C20H30N10P2PtS2 (space group No. 2) by r2SCAN+rVV10 → Pugh's ratio B/G 2.60, longitudinal sound velocity 3.20 km s⁻¹, shear sound velocity 1.61 km s⁻¹, average elastic wave velocity v_m 1.81 km s⁻¹, Debye temperature 257 K, κ_min 0.82 W/(m K)
BiPd2Mg6 (space group No. 71) by r2SCAN → interband imaginary permittivity ε″ at 3 eV 8.7, interband imaginary permittivity ε″ at 5 eV 3.4
Pt3GeBi5 (space group No. 157) by r2SCAN+rVV10 → L* 83, redness (a*) -2, yellowness (b*) 1, C* 2
Ra2P2S6 (space group No. 14) by r2SCAN+rVV10 → mean Bader charge on radium atoms 1.58 e, mean Bader charge on phosphorus atoms 1.36 e, mean Bader charge on sulfur atoms -0.98 e